We ran r²SCAN-L on Ti$_{2}$Al (P6$_{3}$/mmc, hexagonal) and found that its electronic DOS in a window of about ±0.2 eV centered on the Fermi energy is 1.114 states/eV per atom.